cubic molybdenum (space group Im-3m), Ag_Mo-O_i pair, 108-site supercell / PBEsol on rescaled r2SCAN geometries (remark: not checked against measurements; the interaction reaches far, so further shells and periodic images may matter) / E_bind for the most energetically favourable geometry found (positive if bound): 0.589 eV
hexagonal elemental ruthenium (space group P63/mmc), Ti on one Ru site paired with F displaced from the center of a second, vacant Ru site, 96-site supercell, 3.11 Å apart, on lattice sites 2.65 Å apart, sharing no host neighbours, F beside 3 Ru / PBEsol on rescaled r2SCAN geometries (remark: the same calculation in r2SCAN missed its lab check on indium's pairs in Cu and Ag; may include binding to the vacancy beside F; the interaction reaches far, so further shells and periodic images may matter) / E_bind (> 0 attractive, < 0 repulsive): 0.100 eV